compound, case, method, remark, result
"NMe3 adsorbed on TiN(111), with a full layer of O in the places of the next N", "molecular adsorption, coverage 1.08 nm⁻²", r2SCAN+rVV10, an idealized termination; a bond of the surface opens, "min. d(N–Ti), adsorbate N to surface Ti 2.13 angstrom; largest Δr(C–N) upon adsorption 0.031 angstrom; largest Δr(C–H) upon adsorption -0.011 angstrom"
SiH2(NEt2)2 adsorbed on bare anatase TiO2(101), "molecular adsorption, coverage 0.52 nm⁻²", r2SCAN+rVV10, "partly dissociated, with a bond stretched by over 18%; at best metastable, as a reacted form is lower in r2SCAN+rVV10", "min. d(N–Ti), adsorbate N to surface Ti 2.18 angstrom; min. d(Si–O), adsorbate Si to surface O 1.67 angstrom; largest Δr(Si–N) upon adsorption 0.384 angstrom; largest Δr(C–N) upon adsorption 0.041 angstrom; largest Δr(Si–H) upon adsorption -0.018 angstrom"